Calculated properties

| compound | space group | system | method | result |
|---|---|---|---|---|
| GeHfN2O | Cm, no. 8 | - | SevenNet-l3i5 (machine-learned potential) | VRH shear modulus G 44.13 GPa; Hill-averaged Young's modulus 113.5 GPa; highest Gamma-point phonon wavenumber of the calculated cell 829.8 1/cm; Poisson's ratio from the Hill-averaged bulk and shear moduli 0.285; longitudinal sound velocity vl (polycrystalline) 4.904 km s⁻¹; polycrystalline transverse sound velocity 2.687 km s⁻¹ |
| AuIrTi6 | Pm-3, no. 200 | Pd_Au center, 1 in 4 | PBEsol | DOS within ~0.4 eV of EF 1.196 states/eV per atom |